- YNiGa (space group Pnma), (101) surface: RPBE RPBE adsorption energy of H -0.71 eV, CO adsorption energy (RPBE) -1.808 eV, DFT-RPBE adsorption energy of atomic hydrogen minus that of CO 1.10 eV
- Ta8Ru (space group R-3), slab: large: RPBE RPBE adsorption energy of H -0.88 eV, RPBE adsorption energy of N -2.68 eV, RPBE adsorption energy difference E_ads(H) − E_ads(N) 1.801 eV
- FeCo3 (space group Fm-3m), (110) surface: RPBE RPBE adsorption energy of H -0.37 eV, CH3 adsorption energy (RPBE) 0.73 eV, DFT-RPBE adsorption energy of atomic hydrogen minus that of CH3 -1.10 eV
- Li3Ni4CoO8 (space group C2/m), (11-1) surface: RPBE RPBE adsorption energy of H -0.76 eV, RPBE adsorption energy of O 2.09 eV, RPBE adsorption energy difference E_ads(H) − E_ads(O) -2.85 eV
- TiMnBe4 (space group F-43m), (111) surface: RPBE RPBE adsorption energy of H -0.82 eV, RPBE adsorption energy of N -2.16 eV, RPBE adsorption energy difference E_ads(H) − E_ads(N) 1.339 eV
- wurtzite-kesterite Ag2ZnSiS4(010) surface: RPBE RPBE adsorption energy of H 1.26 eV
- Rh3SnTe5(001) surface (space group P2/m): RPBE RPBE adsorption energy of H -0.19 eV, CO adsorption energy (RPBE) -0.905 eV, DFT-RPBE adsorption energy of atomic hydrogen minus that of CO 0.72 eV
- Hf3Zr2Ge3 (space group P63/mcm): RPBE RPBE adsorption energy of H -1.30 eV, OH adsorption energy (RPBE) -1.978 eV, DFT-RPBE adsorption energy of atomic hydrogen minus that of OH 0.68 eV
- Pt7InSi2 (space group I4/mmm): RPBE RPBE adsorption energy of H -0.35 eV
- BiIrO4(100) surface (space group P21/c): RPBE RPBE adsorption energy of H -1.14 eV, OOH adsorption energy (RPBE) 4.259 eV, DFT-RPBE adsorption energy of atomic hydrogen minus that of OOH -5.40 eV
- Rh2Pt3(105) surface (space group I4/mmm): RPBE RPBE adsorption energy of H -0.42 eV, RPBE adsorption energy of S -1.951 eV, RPBE adsorption energy difference E_ads(H) − E_ads(S) 1.53 eV
- Zr5C3N2(10-110) surface (space group R-3m), slab: large: RPBE RPBE adsorption energy of H -0.21 eV
- Zr5Sn3O(10-10) surface (space group P63/mcm), slab: large: RPBE RPBE adsorption energy of H -0.967 eV
- Y2GaAs(010) surface (space group Cmcm): RPBE RPBE adsorption energy of H -0.27 eV
- HgSnBi2 (space group Pmmn), (001) surface: RPBE (remark: relaxed again to a volume 9% larger than its try's) RPBE adsorption energy of H 0.34 eV
- La2GeS(10-14) surface (space group R-3m): RPBE RPBE adsorption energy of H -0.19 eV
- Sc3Ni6Ge2(110) surface (space group Im-3m): RPBE RPBE adsorption energy of H -1.07 eV
- Heusler Ni2MnSn(110) surface: RPBE RPBE adsorption energy of H -0.451 eV
- Ni4Pt5(301) surface (space group I4/mmm): RPBE RPBE adsorption energy of H -0.46 eV, OH adsorption energy (RPBE) -0.11 eV, DFT-RPBE adsorption energy of atomic hydrogen minus that of OH -0.35 eV
- τ-Ni23B6(111) surface: RPBE RPBE adsorption energy of H -0.555 eV, CO adsorption energy (RPBE) -1.69 eV, DFT-RPBE adsorption energy of atomic hydrogen minus that of CO 1.14 eV
- Ho2Se3 (space group Fddd), (100) surface: RPBE RPBE adsorption energy of H 1.29 eV
- La3Pd7Ge4 (space group C2/m): RPBE RPBE adsorption energy of H -0.10 eV
- zinc-blende ZnS (space group F-43m), (110) surface: RPBE RPBE adsorption energy of H 1.68 eV
- FePd6Au (space group P4/mmm), (112) surface: RPBE RPBE adsorption energy of H -0.38 eV